| Compound | Symmetry | System | Functional | Remark | Result |
|---|---|---|---|---|---|
| the reaction TiI4* → TiI3* + I* on Si-terminated C54-TiSi2(111) precovered with 17.6 Ti per nm² | - | 1.36 nm² cell | harmonic transition-state theory on r2SCAN+rVV10//rev-vdW-DF2 | the same calculation in rev-vdW-DF2 missed its lab check on clean surfaces' barriers; may be too fast, as any rise to the separated fragments isn't counted | log10 of the reactive sticking coefficient at 300 °C 0.0 |
| amorphous In-Zn oxide (In:Zn = 2:1) | - | In atom (bonded to 5 O; 3.60 Å from the defect) at interstitial H (charge -1; as H on metal; nearest metals Zn at 1.6 Å, In at 2.1 Å, In at 3.1 Å, In at 3.6 Å and Zn at 3.6 Å) | HSE06 on r2SCAN geometries | such values missed their lab check, which had only other elements; a learned potential made the glass; usually not the lowest form at this charge | C_Q (e²qQ/h) of ¹¹⁵In -205 MHz |
| amorphous phase of In-Ga-Zn-O with 1:3:2 cation stoichiometry | - | Ga atom (bonded to 5 O; 3.75 Å from the defect) at interstitial H (charge -1; as a hydroxyl; nearest metals Ga at 2.5 Å, Zn at 2.5 Å, Ga at 2.6 Å, In at 3.0 Å and Zn at 3.4 Å) | HSE06 on r2SCAN geometries | such values missed their lab check; a learned potential made the glass; metals trap two of the electrons, and in HSE06 such forms are almost never as stable as charge +1 | ⁷¹Ga quadrupolar coupling constant C_Q 16.3 MHz |
| Al segregant at the Ti-terminated Mo(110)/TiN(111) coincidence interface | - | area per solute 0.98 nm², supercell with 14:13 surface cells, rotation angle 0.8°, in-plane strains in TiN of 0.2% and -2.7% | DFT (PBEsol) | the same calculation in r2SCAN missed its lab check; an idealized interface, with no sites tried inside the TiN | Rice-Wang embrittlement energy per solute atom, signed negative for embrittlers and positive for cohesion enhancers, solute ending up on the TiN fracture surface 0.68 eV |
| gaseous thiophene | - | S atom (bonded to 2 C), single molecule in vacuum | HSE06 ΔSCF on r2SCAN+rVV10 geometries | - | S 2p3/2 CEBE (vs. vacuum, calibrated to one measured line) 169.86 eV; S 2p3/2 chemical shift referenced to the sulfur atom bonded to 2 H in the free H₂S molecule -0.34 eV |
| Rh at an Ta site in a-Ta₅₀C₂₅N₂₅ | - | mean of the per-site values | PBEsol on r2SCAN geometries | not checked against measurements; a learned potential made the glass | substitution energy relative to bulk Rh and bulk Ta 1.21 eV |
| the gas-phase reaction PMe2(OEt) → PMe2 + OEt | - | - | a collision-limit estimate on r2SCAN-D4//PBE0-D3(BJ) | not checked against measurements | common logarithm of an upper bound on the high-pressure-limit rate constant in s⁻¹ at 200 °C -15.6; common logarithm of an upper bound on the high-pressure-limit rate constant in s⁻¹ at 300 °C -9.4; common logarithm of an upper bound on the high-pressure-limit rate constant in s⁻¹ at 400 °C -5.0 |
| glassy InGaZnO₄ | - | Zn atom (bonded to 4 O; 3.28 Å from the defect) at interstitial H (charge +1; as a hydroxyl; nearest metals Ga at 2.4 Å, Ga at 2.5 Å, In at 2.5 Å, In at 2.6 Å and Zn at 3.3 Å) | LAK on r2SCAN geometries | such values missed their lab check; a learned potential made the glass | ⁶⁷Zn quadrupole coupling C_Q (eQV_zz/h) -20.5 MHz |
| I atom loss from gaseous AlFI to form AlF | - | - | B2GP-PLYP-D3(BJ)//ωB97X-D3(BJ) | not checked against measurements | energy required to break the bond at T = 0 K 1.51 eV |
| polar orthorhombic (Pca21) ZrO2 with Mg on 3.12% of the cation sites and compensating vacancies on 1.56% of the O sites | - | (111) film at -2% biaxial strain, one quasi-random Zr31MgO63 cell, single domain, axis 1 the long one and 3 along the polarization as counted from fluorite | DFT (PBEsol) | not checked against measurements | C44 78 GPa; C55 83 GPa; C66 116 GPa |
| ligand exchange reaction [Zr(OH)₂(H₂O)₆]²⁺ + NH₃ → [Zr(NH₃)(OH)₂(H₂O)₅]²⁺ + H₂O in water | - | - | r2SCAN-D4/SMD//B3LYP-D4 with no outer waters | not checked against measurements, and ωB97M-V/SMD's mean absolute error on binding constants is 8.1 log units | logarithmic equilibrium constant log K at 25 °C 2.8 |
| loss of one O atom from adsorbed CHCO to the Cu(111) surface, leaving CHC* and O* | - | - | optB88-vdW//rev-vdW-DF2 | the same calculation in rev-vdW-DF2 missed its lab check | transition-state energy relative to the adsorbed reactant 2.33 eV |
| CH₃C(CH₃)NC(CH₃)N* fragmentation step giving CH₃C(CH₃)N* + CH₃CN* on a CoSi(100) slab with an Co/Si mixed termination | - | - | rev-vdW-DF2 | - | d(N–C) at the transition state for the bond being cleaved 1.95 angstrom; imaginary frequency of the transition state (magnitude, rigid slab) 244 1/cm; Bader charge on the adsorbate in the transition state (net) -1.10 e; change in forward activation energy on including zero-point energy -0.05 eV |
| low-cristobalite SiO₂(101) surface with 4.9 F per 100 Å² | - | etch step (*O)3SiF + H2O(g) → (*O)2SiF(OH) + *OH (H2O breaking the Si-O back bond), 1.63 nm² surface cell | transition-state theory on HSE06-D3(BJ)//r2SCAN+rVV10 with a ωB97M-V cluster correction | r2SCAN+rVV10 missed its lab check on barriers | common logarithm of the rate in s⁻¹ per empty site for crossing the barrier from the gas at 1 Torr and 25 °C -15.6; common logarithm of the rate in s⁻¹ per empty site for crossing the barrier from the gas at 1 Torr and 250 °C -8.0; common logarithm of the rate in s⁻¹ per empty site for crossing the barrier from the gas at 1 Torr and 600 °C -3.8; log base 10 of the per-second reaction rate constant of the adsorbed species at 25 °C -10.2; log base 10 of the per-second reaction rate constant of the adsorbed species at 250 °C -1.0 |
| Ir(111) with a terrace F density of 3.9 per nm² | - | etch step *IrF + *F → IrF2(g) (the Ir is an adatom, and takes F from the terrace), 1.02 nm² surface cell | r2SCAN+rVV10 | not checked against measurements | E_rxn to the adsorbed product (lowest-energy configuration found) 0.52 eV |
| pristine β-Ga₂O₃(010) | - | surface Ga atom (bonded to 3 O, and to Cl of the adsorbate; 0.1 Å below the adsorbate-free surface's top heavy atom; one of 2 alike) beside the adsorbed product of the step HfCl4 → HfCl3* + Cl*, 0.73 nm⁻² coverage | HSE06 ΔSCF on r2SCAN+rVV10 geometries | its lab check passed, but had no case like this; the surface is metastable, as it has a lower form; its calibration, in a metal, may not carry over; the product may have lower forms | EB(Ga 2p3/2) (adsorbate-free surface E_vac = 0, calibrated to one experimental line) 1123.88 eV |
| amorphous Ta2O5 with 4.7 OH per nm² | - | reaction Ru(PhEt)(Et-chd) → RuC8H12* + C8H10* (Ru(PhEt)(Et-chd) = (1-ethyl-1,4-cyclohexadiene)(ethylbenzene)ruthenium), 1.27 nm² cell, gas at 10 Pa | transition-state theory on rev-vdW-DF2//r2SCAN+rVV10 | this method missed its lab check on sticking probabilities; a by-product's leaving isn't counted; a lower path may exist; crowded by its periodic images; one patch of a glass that a learned potential made; the product can fall back, so it assumes a further step that takes 1 s; the saddle may be that of another motion; the slab has a lower form; with estimated vibrations | log10(r_net / s⁻¹) per site at 150 °C, competing reactions neglected -16.3; log10(r_net / s⁻¹) per site at 250 °C, competing reactions neglected -16.2; log10(r_net / s⁻¹) per site at 350 °C, competing reactions neglected -16.1; log10(r_net / s⁻¹) per site at 450 °C, competing reactions neglected -16.1 |
| otherwise H-covered Si(001)-(2×1) with an in-plane strain of +1.5% | - | reaction Cl* + H* → HCl(g) (recombinative desorption) with one atom from each of two neighbouring top atoms that aren't dimerised (SiH-Cl and SiH-H), 2.44 nm² surface cell | transition-state theory on rev-vdW-DF2//r2SCAN+rVV10 | r2SCAN+rVV10 missed its lab check on barriers; a lower path may exist | decadic logarithm of the kinetic constant for passing over the barrier, k in s⁻¹, at 400 °C -1.5; decadic logarithm of the kinetic constant for passing over the barrier, k in s⁻¹, at 600 °C 1.8; decadic logarithm of the kinetic constant for passing over the barrier, k in s⁻¹, at 800 °C 3.9; decadic logarithm of the kinetic constant for passing over the barrier, k in s⁻¹, at 1000 °C 5.3 |
| amorphous Ta4N5 | - | without spin | DFT (r2SCAN) | a learned potential made the glass | mean Bader charge of N -1.66 e; mean Bader charge of Ta 2.08 e |
| cleavage of chlorine from surface-bound SiCl₂CH₃, with SiClCH₃ and Cl both staying adsorbed, on tetragonal WSi₂(112) terminated by silicon | - | - | rev-vdW-DF2 | this method missed its lab check; no saddle, as the path falls straight to the products | barrier along the proposed path, relative to the adsorbed reactant 0.20 eV |
| an isolated pair of neutral Re and Pb atoms | - | lowest electronic state found, relative to the separate atoms | scalar-relativistic CCSD(T) | not checked against measurements; lacks spin-orbit coupling, which matters here | interaction potential at an internuclear distance of 1.2 Å 151.7 eV; interaction potential at an internuclear distance of 1.3 Å 100.5 eV; interaction potential at an internuclear distance of 1.4 Å 67.02 eV; interaction potential at an internuclear distance of 1.6 Å 29.55 eV; interaction potential at an internuclear distance of 1.8 Å 11.73 eV; interaction potential at an internuclear distance of 2 Å 3.630 eV |
| TiN | Fm-3m | Ni migration by the vacancy mechanism, on N's site, paired with a vacancy of N | optB86b-vdW on r2SCAN geometries | the same calculation in r2SCAN missed its lab check | activation energy for diffusion with a frozen-in vacancy concentration 2.75 eV |
| GaN | - | F_N defect, +1 charge state, S = 1/2, symmetry close to Cs | hybrid DFT (HSE06) | this charge is never the stable one | N↑ − N↓ summed over all F atoms 0.14 electrons; N↑ − N↓ summed over all Ga atoms 0.52 electrons; N↑ − N↓ summed over all N atoms 0.35 electrons |
| amorphous HfO₂ surface at a coverage of 6.7 OH per nm² | - | C atom (bonded to H, O and C) of intact adsorbed benzaldehyde, 0.84 nm⁻² coverage | r2SCAN on r2SCAN+rVV10 geometries | one small patch, and a learned potential made the glass | Bader atomic charge q(C) in the electronic ground state 0.92 e |